compound & space group & method & remark & result \\
\hline
NaHSeO4 & P21/c & r2SCAN & - & incompressibility 28 GPa \\
Y2Sc2Si2N & I4/mmm & r2SCAN & - & C11 214 GPa; C12 54.9 GPa; C13 49.5 GPa; C33 178 GPa; C44 52.5 GPa; C66 92.1 GPa \\
Nb2WFe & P4/mmm & r2SCAN & - & main component Vzz of the EFG tensor at Fe -1.48 ×10²¹ V/m²; EFG asymmetry (Fe) 0.00 \\
MgNbGe & P4/nmm & r2SCAN & - & 4d orbital population per Nb atom (occupied states) 4.4; normalized first moment of the occupied Nb 4d projected density of states about EF -1.83 eV; 4s orbital population per Ge atom (occupied states) 1.5; normalized first moment of the occupied Ge 4s projected density of states about EF -8.50 eV; 4p orbital population per Ge atom (occupied states) 3.6; normalized first moment of the occupied Ge 4p projected density of states about EF -2.39 eV \\
Li5Zr3S8 & R-3m & r2SCAN & - & lightness (L*) 54; redness (a*) 2; b* -10; C* 11 \\
Hf6MnIn2 & P-62m & r2SCAN & - & volume per atom 21.1 Å³/atom \\
NiBrCl & Pmn21 & r2SCAN+U+rVV10 & - & total magnetic moment per atom 0.00 μ_B/atom \\
Sr8In2Al & Immm & r2SCAN & - & absorption cross section per unit volume of a small sphere in water from 400 to 700 nm 29 μm²/μm³; absorption cross section per unit volume of a small sphere in water from 700 to 1350 nm 6.0 μm²/μm³ \\
Na3In(PO4)2 & C2/m & r2SCAN shifted to the HSE06 gap & - & refractive index at 589 nm at 32° to the c axis 1.62; b-axis refractive index at 589 nm 1.62; RI at 589 nm (vibration direction 32° from a) 1.64 \\
La3MnCo8 & R3m & r2SCAN & - & mean atoms-in-molecules (AIM) basin volume for La 19.4 Å^3; mean atoms-in-molecules (AIM) basin volume for Mn 14.3 Å^3; mean atoms-in-molecules (AIM) basin volume for Co 14.7 Å^3 \\
LiCeU2Se4 & P2/m & r2SCAN & - & total magnetic moment per atom 0.64 μ_B/atom \\
La5MgIn6 & Immm & r2SCAN & metallic, and in good metals electrons carry most of the heat & K/G 2.54; longitudinal sound velocity vL 3.35 km/s; transverse wave speed cT 1.70 km/s; average sound velocity 1.91 km/s; Debye temperature θD 184 K; κL,min 0.39 W/m·K \\